crystal	space group	case	theory	effective mass of electrons [m₀]
tetragonal ordered In0.75Al0.25P0.5Sb0.5	P-4m2	-	r²SCAN	0.06
tetragonal AlNaSe2	I-42d	uniaxial strain ∥ [110]: +1.6%	HSE06	0.23
rhombohedral ordered Mg0.2Zn0.8Se0.4Te0.6	R3m	-	r²SCAN	0.14
monoclinic HgSn2Pb2S5	Cm	+1.5% equibiaxial strain in (001), other strain components zero	PBEsol	0.27